Simulation summary

Ba₄SiP (P4/mmm) | DFT (PBEsol) | formation energy: -0.60 eV/atom
MgYSn₂ (I4/mmm) | hybrid DFT (HSE06) | calculated electronic band gap: 0.00 eV
Hf₂InN (P6₃/mmc) | r2SCAN+SOC | cell volume per atom: 16.7 Å³ per atom
HfTiMoNi (P4mm) | PET-OMat-S (machine-learned potential) | C44: 33.68 GPa | Hill-averaged Poisson ratio: 0.365 | polycrystalline longitudinal elastic wave velocity vl: 4.650 km/s | transverse sound velocity vt of the polycrystalline aggregate: 2.144 km/s | Debye temperature ΘD from the average sound velocity: 285.5 K